DFT results

compound & space group & theory & average DOS within approximately ±0.4 eV of the Fermi level [states/eV per atom] \\
\hline
ZrPdIn5 & P4/mmm, no. 123 & optB88-vdW & 0.481 \\